First-principles data

## Fe4IrAl5 (space group P4/mmm)
MACE-MPA-0 (machine-learned potential) results
heat of formation: -0.46 eV per atom

## BiScS2 (space group C2/c, no. 15)
HSE06 results
heat of formation: -1.39 eV per atom

## Zn4TaZr5 (space group P4/mmm, no. 123)
MACE-MPA-0 (machine-learned potential) results
heat of formation: -0.20 eV per atom

## RuOsPO5 (space group C2/c)
PBEsol results
heat of formation: -1.11 eV per atom

## CuNaC2 (space group P4/mmm, no. 123)
r2SCAN results
heat of formation: 0.23 eV per atom

## PtSSe (space group Pm)
PET-OMat-S (machine-learned potential) results
remark: doubtful: it includes the strain energy of another functional's geometry
heat of formation: -0.36 eV per atom

## ordered Zn0.5Cd0.5S (space group Pm, no. 6)
r2SCAN results
heat of formation: -0.88 eV per atom

## FePd2Au (space group P4/mmm)
PBEsol results
heat of formation: -0.09 eV per atom

## Al8GaIn3As12 (space group Cm, no. 8)
SCAN results
remark: doubtful: it includes the strain energy of another functional's geometry
heat of formation: -0.51 eV per atom

## Sn4AgSb5 (space group I4/mmm, no. 139)
PBEsol results
heat of formation: 0.02 eV per atom

## WNiO4 (space group P2_1/c, no. 14)
BEEF-vdW results
remark: doubtful: it includes the strain energy of another functional's geometry
heat of formation: -1.63 eV per atom
measured: WNiO4 (P2/c): formation enthalpy = -1128 kJ/mol (298 K)

## IrMgP (space group Pnma, no. 62)
PET-OMat-S (machine-learned potential) results
heat of formation: -0.60 eV per atom

## ordered SrCuSb0.75As0.25 (space group I4mm, no. 107)
SevenNet-l3i5 (machine-learned potential) results
heat of formation: -0.66 eV per atom

## CoMg (space group Fd-3m, no. 227)
SevenNet-l3i5 (machine-learned potential) results
heat of formation: -0.03 eV per atom

## Ba5AgZn4 (space group P4/mmm)
r2SCAN results
heat of formation: -0.16 eV per atom

## Ga3Al3S6Te2Se (space group Cm, no. 8)
HSE06 results
heat of formation: -0.81 eV per atom

## Hf2TaGe2 (space group P4/mbm)
PBEsol results
heat of formation: -0.71 eV per atom

## CaMgTi2O6 (space group Pmn21)
PBEsol results
heat of formation: -3.13 eV per atom

## Sn2ReMoS8 (space group P-6m2, no. 187)
r²SCAN+D3(BJ) results
heat of formation: -0.43 eV per atom

## LaTaSi3 (space group P63/mmc)
PBEsol results
heat of formation: -0.67 eV per atom

## NbScO4 (space group C2/c, no. 15)
LDA results
remark: doubtful: it includes the strain energy of another functional's geometry
heat of formation: -3.37 eV per atom

## Pb2InLa6 (space group P-62m, no. 189)
WC results
remark: doubtful: it includes the strain energy of another functional's geometry
heat of formation: -0.44 eV per atom

## ordered Hg0.4Zn0.6S (space group Imm2, no. 44)
r²SCAN+rVV10 results
remark: doubtful: it includes the strain energy of another functional's geometry
heat of formation: -0.70 eV per atom

## ordered Hf0.4Zr0.2Ti0.4S2 (space group C2/m, no. 12)
SOGGA results
remark: doubtful: it includes the strain energy of another functional's geometry
heat of formation: -1.45 eV per atom